DFT results

Within r²SCAN, barium platinum oxide (BaPtO3) (#186) (for T = 300 K) is found to have a cubic forces at classical thermal displacements percent of harmonic of 15, a four phonon percent of heat carrying phonons scattering of 11 and a tunnelling percent of conductivity of 2. Rb2Nb6VCl18 (R-3) (at 300 K) was studied in r2SCAN+U, where its median free path (heat carriers) equals 40 nm, its median speed (heat carriers) equals 2.0 km/s and its median lifetime (heat carriers) equals 16 ps.